First-principles data

Task: estimate the PBEsol+SOC result for Np2Pd2In(100) surface in P4/mbm (7.5 Å thick film) (remark: not the ground state).
Answer: γ_surf 1.54 J/m²

Q: What does MGGAC give for WTiSiGe3(100) surface in C2 (6.3 Å thick film)?
A: The N(E) within ~0.2 eV of EF is 0.562 states/eV per atom.

Task: estimate the DFT-LDA result for ordered AlAs0.4Sb0.6(11-20) surface in R3m (6.3 Å thick film).
Answer: E_vac − E_CBM 5.03 eV

Task: estimate the DFT (r2SCAN) result for AgAl6 in R-3m.
Answer: unit cell dimension a 2.853 angstrom and c-axis length 47.95 angstrom

Task: estimate the DFT (r2SCAN) result for Cr6PdRh in Pm-3.
Answer: N(E) within ~0.4 eV of EF 1.251 states/eV per atom

Task: estimate the r2SCAN-L result for a Rh(Ni) center in rhombohedral LaNiO3 (doped with 12.5% rhodium).
Answer: N(E) within ~0.4 eV of EF 0.268 states/eV per atom, spin polarization P close to the Fermi level 34.14 %, total spin magnetic moment of the cell 6.989 Bohr magnetons and maximum local spin moment 1.150 Bohr magnetons

Q: What does DFT (PBEsol) give for ordered Mg0.125Zn0.875S0.125Se0.875 in Cm?
A: The unit cell dimension a is 11.26 angstrom, the unit-cell parameter b is 7.964 angstrom and the c-axis length is 9.761 angstrom.

Task: estimate the HSE06+D3 result for a sheet of LuOBr in R-3m (1 layer).
Answer: VBM depth below vacuum 7.98 eV

Task: estimate the r2SCAN+rVV10 result for a neutral K(i) center in K5PdO2Br in P4/mmm (36-atom host supercell).
Answer: total spin magnetic moment of the cell 1 Bohr magnetons and maximum local spin moment 0.024 Bohr magnetons

Task: estimate the optB88-vdW result for tetragonal BaWO4.
Answer: calculated width of the largest electronic gap close to EF 4.743 eV and calculated gap between the highest occupied and lowest unoccupied levels 4.743 eV

Q: What does MACE-MPA-0 (machine-learned potential) give for ordered Rb0.5K0.5Br0.5I0.5 in P4/mmm?
A: The average volume per atom is 44.8 Å³/atom.

Q: What does DFT-LDA give for F substituting for O (4-fold site) in Y2Zr2O7 in C2/m (1 in 21) (remark: doubtful: it includes the strain energy of another functional's geometry)?
A: The substitution energy E_sub is 2.01 eV.

Q: What does hybrid DFT (HSE06) give for ordered MgS0.2Te0.8(100) surface in I-4m2 (9.0 Å thick film) (remark: doubtful: the cells may differ in a second way, such as a distortion that only some of them made, so their differences needn't come from the stated change)?
A: The VBM depth below vacuum is 6.27 eV.

Task: estimate the vdW-DF2 result for a Si(Pt) center in NiAs-type PtSn (site fraction 1/16).
Answer: N(E) within ~0.4 eV of EF 0.411 states/eV per atom

Task: estimate the rVV10 result for YGaI2Cl2 in P-1.
Answer: hole conductivity effective mass (directional harmonic mean) 0.721 m₀, Voigt–Reuss–Hill shear modulus 5.76 GPa, polycrystalline Young's modulus (Hill) 15.33 GPa, highest Γ-point phonon frequency of the simulation cell 254.3 cm⁻¹, mixing energy relative to YGaI4 and YGaCl4 in the C2/m structure 10.66 meV atom⁻¹ and Poisson's ratio from the Hill-averaged bulk and shear moduli 0.330

Q: What does BLYP give for RuPS(001) surface in P21/c (10.8 Å thick film)?
A: The VBM depth below vacuum is 4.91 eV.

Q: What does hybrid DFT (HSE06) give for the (100) surface of SrPdMnGe2 in I-4m2 (6.4 Å film)?
A: The calculated VBM–CBM gap is 0.00 eV.

Task: estimate the DFT (PBEsol) result for La2CuZnSi2(11-20) surface in P-6m2 (4.2 Å thick film).
Answer: E_vac − EF 3.35 eV

Q: What does r2SCAN+D3(BJ) give for Cu2GeS2Se in Imm2 (remark: doubtful: it includes the strain energy of another functional's geometry)?
A: The formation energy is -0.41 eV atom⁻¹.

Q: What does DFT (PBEsol) give for CsVCl6(110) surface in F-43m (17.7 Å thick film)?
A: The calculated min. direct gap is 0.850 eV.

Task: estimate the PET-MAD-S 1.6+D3(BJ) (machine-learned potential) result for ordered Al0.5Ga0.5BiV2O8 in P1.
Answer: average volume per atom 11.3 Å³/atom

Task: estimate the HISS result for a sheet of Ge2STe in Pmc21 (4 layers).
Answer: electron effective mass 0.62 m₀

Task: estimate the hybrid DFT (HSE06) result for AlB2P2As in C2.
Answer: formation energy -0.27 eV atom⁻¹

Q: What does MACE-MPA-0 (machine-learned potential) give for a neutral V(Lu) center (3-fold site) in Lu5Rh3 in P63/mcm (supercell of 32 atoms, under rhodium-rich conditions)?
A: The defect formation enthalpy ΔHf is 1.19 eV.

Q: What does PET-MAD-S 1.6 (machine-learned potential) give for an In(Pt) center in fluorite-type PtAl2 (site fraction 1/16)?
A: The substitution energy E_sub is 3.08 eV.

Q: What does SevenNet-l3i5 (machine-learned potential) give for Cs4HgP2 in R-3m?
A: The Voigt–Reuss–Hill shear modulus is 3.91 GPa, the polycrystalline Young's modulus (Hill) is 10.28 GPa, the elastic constant C11 is 14.37 GPa, the elastic constant C12 is 7.35 GPa, the elastic constant C13 is 5.90 GPa and the elastic constant C33 is 16.83 GPa.

Q: What does hybrid DFT (HSE06) give for a neutral Ti(Ta) center in Ti2TaMo3 in P3m1 (36-atom host supercell)?
A: The N(E) within ~0.4 eV of EF is 0.776 states/eV per atom.

Q: What does PBEsol+DMFT give for a neutral V(Mn) center in MnFeCo2 in I-4m2 (32-atom host supercell)?
A: The largest local d moment surviving at long times in the paramagnet is 1.610 Bohr magnetons and the largest instantaneous d-shell magnetic moment is 2.558 Bohr magnetons.

Q: What does GLLB-SC give for LiZnCl3 in Cmc21?
A: The hole conductivity effective mass (directional harmonic mean) is 1.457 m₀.

Q: What does MGGAC give for MgAu2Ga(10-10) surface in P63/mmc (11.4 Å thick film)?
A: The N(E) within ~0.2 eV of EF is 0.330 states/eV per atom.

Q: What does DFT-LDA give for ZrZn2Al5 in P-1?
A: The N(E) within ~0.4 eV of EF is 0.312 states/eV per atom.

Q: What does DFT (PBEsol) give for Ta5Mo in Cmmm (remark: without LO-TO splitting)?
A: The top zone-centre optical mode is 203 cm⁻¹.